| Formula | Case | Theory | Remark | Result |
|---|---|---|---|---|
| silicon | Pd_Si–H_i pair, charge +1, Cs symmetry, local vibrational mode: the 2nd highest of 2, mainly a stretch of Si-H | r²SCAN | less sure, as it changed much in a smaller cell | mode frequency (harmonic) 1351 cm-1; harmonic LVM frequency ω after D-for-H substitution at the defect 975 cm-1; harmonic frequency with one ²⁸Si atom 1.63 Å from the defect's H replaced by ³⁰Si 1349 cm-1 |
| α-cristobalite SiO2(101) surface with 4.9 single silanol groups per nm² | band of the umbrella of CH3 bonded to O (2 modes per cell) at the reacting site after the step O-H* + SiPh(OMe)3 → O-SiPh(OMe)2* + MeOH, 1.6 nm² supercell | rev-vdW-DF2 | such values missed their lab check in r2SCAN+rVV10; the product may have lower forms | harmonic band position averaged over modes with intensities as weights 1431 cm-1 |
| β-silicon nitride | P_Si–P_Si pair, charge 0, Cs symmetry, local vibrational mode: the highest of 4, mainly a stretch of N-P | RPBE at r²SCAN's lattice | - | mode frequency (harmonic) 1232 cm-1 |